## amorphous In-Ga-Zn oxide (In:Ga:Zn = 2:3:1), In atom (bonded to 5 O; to 6 O without the defect; 2.31 Å from the defect) at an O vacancy (charge +2; the missing O was bonded to 2 In, 1 Ga and 1 Zn; nearest metals In at 2.1 Å, Ga at 2.2 Å, In at 2.3 Å, Zn at 2.6 Å and In at 3.2 Å)
DFT (r2SCAN) results
remark: such values missed their lab check, which had only other elements; a learned potential made the glass
quadrupole coupling C_Q of ¹¹⁵In: -146 MHz
field-gradient asymmetry η: 0.71

## S_O substitutional defect near the interface of amorphous HfO$_{2}$ on 1L MoS$_{2}$, 3-coordinated site (all Hf) in amorphous HfO$_{2}$, 5.5 Å away from interface 2
HSE06+D3(BJ) results
remark: one site in one model; shallow levels aren't counted; a more oxidized form may be more stable; its depth differs with its charge
stable charge with the Fermi level at the VBM of monolayer MoS2: 4 e
stable charge with the Fermi level at the CBM of monolayer MoS2: 0.00 e